Simulation summary

Within MACE-MPA-0 (machine-learned potential), Cr₂Fe in Fmmm, no. 69 is found to have a volume of 12 Å^3/atom. SnO2 in Pnma was studied in vdW-DF2, where its computed minimum direct band gap equals 1.458 eV. As measured, SnO2 (P42/mnm) has a band gap of 3.5 eV (n-type electrode). Within PET-MAD-S 1.6 (machine-learned potential), the (112̄0) facet of MgPd₂Sr in R3̄m, no. 166 (4.5 Å thick) is found to have a surface formation energy of 1.0 J m-2. Within LDA, Nb₃Ni₈Rh₄W in I4/mmm, no. 139 is found to have a density of states within about 0.4 eV of the Fermi energy of 0.826 states/eV per atom. Nitrogen at the oxygen position (N_O) (5-fold site) in Ba₂CuO₆W in I4/mmm, no. 139 (substituted fraction x = 1/24) was studied in r2SCAN, where its substitutional energy equals 5.1 eV. The (0 1 0) facet of Ag₂Al in P2₁/m, no. 11 (8.9 Å thick) was studied in HISS, where its density of states within about 0.2 eV of the Fermi energy equals 0.247 states/eV per atom. Within PBEsol, the (0 0 1) facet of NSc₂ in I4₁/amd, no. 141 (9.5 Å thick) is found to have a density of states within about 0.2 eV of the Fermi energy of 0.961 states/eV per atom. The (0 1 0) facet of MnTi₄Zr in C2/m, no. 12 (8.9 Å thick) was studied in r2SCAN, where its density of states within about 0.2 eV of the Fermi energy equals 1.243 states/eV per atom. Within HSE06, ruthenium at the iron position (Ru_Fe) in Fe₄P₂Sc in P4₂/mnm, no. 136 (substituted fraction x = 1/16) is found to have a density of states within about 0.4 eV of the Fermi energy of 0.279 states/eV per atom, a spin polarization near EF of -36.75 %, a total spin moment per cell of 41.52 μB and a highest spin moment of any atom of 3.058 μB. The (112̄0) facet of CdMgTe₄Zn₂ in P3m1, no. 156 (8.8 Å thick) was studied in vdW-DF2, where its computed bandgap equals 1.8 eV. Within TM, rhodium at the silicon position (Rh_Si) in O₄SiZr in I4₁/amd, no. 141 (substituted fraction x = 1/6) (remark: doubtful: it includes the strain energy of another functional's geometry) is found to have a substitutional energy of 9.6 eV. Within PET-MAD-S 1.6 (machine-learned potential), Cd substituting for In (site 1 of 2) in In4BSb5 in Cm (1 in 12) is found to have a substitutional energy of 0.4 eV.